Calculations on Al substituting for Ga (site 1 of 3) in InGa5P6 (space group Pmm2) (10% Al) with DD-PBE0+SOC yield a calculated largest gap near E_F of 2.001 eV and a calculated HOMO-LUMO gap of 2.001 eV.
With DD-PBE0, we obtain for a Pb dopant on a Hf site (Pb(Hf)) in orthorhombic-II hafnium dioxide (sublattice concentration 1/8) a calculated largest gap near E_F of 3.141 eV and a calculated HOMO-LUMO gap of 3.141 eV. Experimentally, undoped HfO2 (monoclinic, P21/c) has a band gap of 5.7 eV.